{"compound": "In2Al3AsBi4", "space_group": "R3m", "method": "DFT-PBEsol", "frequency of the lowest Γ-point optical mode (negative values denote imaginary frequencies) [1/cm]": 19.77}